Calculated properties

Calculations on substitutional W on Ru sites at the RuAl(110)/3C-SiC(111) interface (Si-terminated SiC) (solute on the most compressed Ru site, one per 1.64 nm², 13:20 cell match, 16.1° rotation, SiC strain 0.8% and -1.3%) with DFT-r2SCAN (remark: not checked against measurements; an idealized interface, with no sites tried inside the SiC; the host has moments that may be an artifact) yield a segregation energy from a substitutional site in bulk RuAl (negative if bound) of 0.30 eV.